Q: What does DD-r²SCAN give for As on O's site in monoclinic ZrO2 [P21/c] (on the O site with 4 Zr neighbours at a mean 2.21 Å, net spin 0 μB at charge +3 and 1 μB at charge +2, in a metastable form at charge +2) (remark: it has rearranged away from the named sites; one charge is never the lowest (negative U); the host also self-traps holes; such values missed their lab check)?
A: The PL FWHM (0 K, hole capture, initial charge +2) is 0.54 eV.

Q: What does r²SCAN give for Ti_Hf-H_i in monoclinic hafnium dioxide (net spin moment: 0 μB for charge -1, 1 μB for charge -2, metastable defect configuration for charge -2) (remark: one charge is never the lowest (negative U); the pair isn't bound at some charges; the host also self-traps holes; such values missed their lab check)?
A: The PL FWHM (0 K, hole capture, initial charge -2) is 0.51 eV.

Q: What does HSE06 give for C on N's site next to a vacancy of Al in wurtzite AlN [P63mc] (net spin 1 μB at charge +3 and 0 μB at charge +2) (remark: it has rearranged away from the named sites; the same atoms are lower as another defect; an unsure charge correction; such values missed their lab check)?
A: The 0 K emission peak width (FWHM) for capture of a CBM electron by the +3 charge state is 0.60 eV.

Task: estimate the HISS result for the point defect S_O in hafnium zirconate [Pc, No. 7] (O site, CN = 2 Hf + 1 Zr, ⟨d⟩ = 2.11 Å, M = 1 μB (q = +3) and 0 μB (q = +2), metastable geometry for q = +2) (remark: one charge is never the lowest (negative U); such values missed their lab check).
Answer: 0 K emission peak width (FWHM) for capture of a CBM electron by the +3 charge state 0.69 eV

Task: estimate the HSE06 result for Sn_Si-Ni_i in diamond cubic elemental silicon (N↑ − N↓ equivalent to 1 μB at q = +1 and 0 μB at q = 0) (remark: the pair isn't bound at some charges; such values missed their lab check).
Answer: 0 K emission peak width (FWHM) for capture of a CBM electron by the +1 charge state 0.09 eV

Q: What does DD-r²SCAN give for the point defect S_O in beta-gallia [C2/m, No. 12] (3-fold Ga-coordinated O site, mean distance 1.91 Å, total magnetic moment 1 μB for q = +1 and 0 μB for q = 0) (remark: one charge is never the lowest (negative U); such values missed their lab check)?
A: The 0 K emission peak width (FWHM) for capture of a CBM electron by the +1 charge state is 0.51 eV.

Task: estimate the HISS result for Ge_Si-V_Si in 4H-carborundum [P6_3mc, No. 186] (Si(h)–Si(h) pair, M = 2 μB (q = 0), M = 3 μB (q = -1), metastable at q = 0) (remark: the same atoms are lower as another defect; may be a broken-symmetry spin state; the pair isn't bound at some charges; such values missed their lab check).
Answer: 0 K emission peak width (FWHM) for capture of a CBM electron by the 0 charge state 0.33 eV and PL FWHM (0 K, hole capture, initial charge -1) 0.33 eV

Q: What does HSE06 give for Al_Ga-V_N in wurtzite gallium mononitride (N↑ − N↓ equivalent to 0 μB at q = +3 and 1 μB at q = +2) (remark: one charge is never the lowest (negative U); the pair isn't bound at some charges; such values missed their lab check)?
A: The 0 K emission peak width (FWHM) for capture of a CBM electron by the +3 charge state is 0.42 eV.